Calculated properties

Q: What does HSE06 give for a Si atom (bonded to 3 O at 1.59 to 1.84 Å and 1 N at 1.67 Å; 2.8 Å from the defect's centre; 2.2 Å into the amorphous Si4O5N2 from the interface) at an O vacancy (charge +1; spin moment 1 μB; 4.7 Å into the amorphous Si4O5N2 from the interface) in a stack of (001)Si/Si4O5N2 structure (remark: one small model of the interface; atoms move off their sites; a bond of the stack has broken)?
A: The Si IAO charge (ground state) is 1.71 e.